1. BaTl₂ (#194): MACE-MPA-0 (machine-learned potential) volume 35.4 Å³ per atom
2. B2 RuTi (Pm-3m): optB88-vdW theoretical band gap 0.00 eV; vs expt.: band gap 0 eV (B2, a metal, no gap)
3. Sc₃In₂AlN₆ (#12), +3% (001) biaxial strain: GLLB-SC theoretical smallest direct gap 3.544 eV
4. Na₂LiSc₃S₆ (#10): GGA-PBEsol volume 17.9 Å³ per atom